Computed values

| Crystal | Space group | System | Functional | Remark | Result |
|---|---|---|---|---|---|
| La₂C₂N₄O | C2/c | bromine replacing oxygen, substituted fraction x = 1/6 | vdW-DF-C09 | - | total spin magnetic moment of the cell 1 μ_B; maximum local spin moment 0.198 μ_B |
| Cs3GaF6 | R-3 | Cl substituting for F, 1 in 24 | GGA-PBEsol | - | computed largest eigenvalue gap in the neighborhood of the Fermi level 5.419 eV; computed occupied-unoccupied gap 5.419 eV |
| Zr4Sb2AsP | P-3m1 | (11-20) surface, 5.7 Å film | HSE | doubtful: it includes the strain energy of another functional's geometry | surface energy 1.53 J/m^2 |
| Rh₃Pt | I4/mmm | (100)-oriented surface, d_slab = 9.5 Å | GGA-PBEsol | - | computed bandgap energy 0.00 eV |
| CsMnO₆At | P312 | - | HSE | - | computed occupied-unoccupied gap 2.068 eV; maximum local spin moment 2.912 μ_B |
| Hf₂CuZn₆ | P3̄m1 | - | r2SCAN+D3(BJ)-ATM+SOC | doubtful: it includes the strain energy of another functional's geometry | E_f -0.17 eV per atom |
| Rb₄Au₂O | C2/m | - | r²SCAN | - | V/N 32.9 A^3/atom |
| VAgAl₂ | P4/mmm | neutral silver antisite on the vanadium site, supercell size: 32 atoms, reference: pure elements | r2SCAN+D3(BJ)-ATM | - | formation energy E_f 1.14 eV |